DFT results

* hexagonal BN, Alᵢ center: hybrid DFT (HSE06) (remark: a lower state may be missing; the host's gap may be too narrow; this method missed its lab check) ε(+3/+1) − E_v 1.65 eV, E_c − ε(+3/+1) 3.86 eV, ε(+1/0) − E_v 4.15 eV, donor ionization energy (+1/0) 1.37 eV, acceptor ionization energy (0/-1) 4.48 eV, E_c − ε(0/-1) 1.03 eV